Calculated properties

- WP4O12 [C2/m, #12]: r²SCAN+U field gradient Vzz (W) 24.6 ×10²¹ V/m², field gradient's asymmetry (W) 0.57
- Tl2Ag5F12 [P-1, #2]: r2SCAN field gradient Vzz (Tl) -8.70 ×10²¹ V/m², field gradient's asymmetry (Tl) 0.61
- Sr4NiTaO8 [Cmmm, #65]: r²SCAN+U field gradient Vzz (Ni) 7.78 ×10²¹ V/m², field gradient's asymmetry (Ni) 0.02, quadrupole coupling size (Ni) 30.5 MHz, highest NQR line (Ni) 15.2 MHz, field gradient Vzz (Ta) 7.00 ×10²¹ V/m², field gradient's asymmetry (Ta) 0.03
- CsRbRu2S4 [Cm, #8]: r²SCAN+rVV10 field gradient Vzz (Cs) 6.34 ×10²¹ V/m², field gradient's asymmetry (Cs) 0.39, quadrupole coupling size (Cs) 0.526 MHz, highest NQR line (Cs) 0.111 MHz, field gradient Vzz (Rb) 2.79 ×10²¹ V/m², field gradient's asymmetry (Rb) 0.17
- Y5HfP6 [C2/m]: r2SCAN field gradient Vzz (Hf) 0.30 ×10²¹ V/m², field gradient's asymmetry (Hf) 0.33, quadrupole coupling size (Hf) 24.5 MHz, highest NQR line (Hf) 5.19 MHz
- La2Rh4GeAs3 [P-4m2, #115]: r2SCAN field gradient Vzz (La) -2.18 ×10²¹ V/m², field gradient's asymmetry (La) 0.20, quadrupole coupling size (La) 10.8 MHz, highest NQR line (La) 2.31 MHz, field gradient Vzz (Ge) -9.32 ×10²¹ V/m², field gradient's asymmetry (Ge) 0.00
- Cs2KRh(CN)6 [P21/c, #14]: r2SCAN field gradient Vzz (Cs) -3.28 ×10²¹ V/m², field gradient's asymmetry (Cs) 0.77, quadrupole coupling size (Cs) 0.272 MHz, highest NQR line (Cs) 0.055 MHz, field gradient Vzz (K) -0.47 ×10²¹ V/m², field gradient's asymmetry (K) 0.97
- Sr6Bi2SbN [P21/c, #14]: r²SCAN+rVV10 field gradient Vzz (Bi) -10.9 ×10²¹ V/m², field gradient's asymmetry (Bi) 0.42, quadrupole coupling size (Bi) 111 MHz, highest NQR line (Bi) 18.3 MHz, field gradient Vzz (Sb) 6.49 ×10²¹ V/m², field gradient's asymmetry (Sb) 0.85